## β-phase Si3N4 (0001) surface with areal densities of 6.0 NH2/nm² and 6.0 NH/nm², band of the scissor of NH2 bonded to Si (one mode per cell) at the reacting site before the step N-H* + N-HfCl3* → (N)2HfCl2* + HCl (earlier: HfCl4 binds at N-H and loses Cl as HCl), 1.5 nm² cell
r2SCAN+rVV10 results
remark: such values missed their lab check in r2SCAN+rVV10
wave number (harmonic): 1555 1/cm
harmonic frequency ω of the deuterated analog (D for H): 1171 1/cm